Calculated properties

At the r²SCAN+rVV10 level, N substituting for O (next to 2 H) in H2FePO5 (C2/c) (10% N) (remark: not the ground state) shows a net spin moment of the cell of 9 μB and a largest spin moment on one atom of 3.825 μB.